Computed values

1. FrH (Fm-3m): r2SCAN volume 34.4 Å³ per atom
2. CrIr2V3O12 (Cmmm): r2SCAN+U volume 10.1 Å³ per atom
3. InScSe3 (Fddd): HSE06 volume 25.4 Å³ per atom
4. LiInSb4 (F222): r2SCAN+rVV10 volume 31.0 Å³ per atom
5. Sc6AsSe5 (C2/m): r2SCAN volume 20.5 Å³ per atom
6. GaBe8Co (R3m): PBEsol volume 8.6 Å³ per atom
7. SnCo3Ge2 (P6/mmm): r2SCAN volume 14.3 Å³ per atom
8. Ta2Fe3AlSb (R3m): r2SCAN volume 14.6 Å³ per atom